First-principles data

DFT-HSE06 gives W replacing Ga near the interface of an amorphous HfO2 layer on amorphous InGa3Zn2O8 (at a depth of 5.8 Å in amorphous InGa3Zn2O8 from interface 1) (remark: one site in one model; shallow levels aren't counted; includes a wider rearrangement of the stack) a q for E_VBM ≤ E_F ≤ E_CBM in a-InGa3Zn2O8 of 3 e.